Compound	Symmetry	Functional	Remark	m_e* [mₑ]
KCdCO3H	P-6m2	GGA-PBEsol	-	0.34
Pb3STe2	Immm	mTASK	doubtful	0.19